Simulation summary

| crystal | method | smallest bond length between Ti of the adsorbate and Si of the surface [Å] | shortest bond from adsorbate Ti to surface Ti [Å] | smallest bond length between F of the adsorbate and Ti of the surface [Å] | d_Ti–F of the adsorbed species [Å] |
|---|---|---|---|---|---|
| TiF adsorbed on Si/Ti-terminated C54-TiSi2(131) (axes a < b < c) | rev-vdW-DF2 | 2.47 | 2.77 | 2.03 | 1.97 |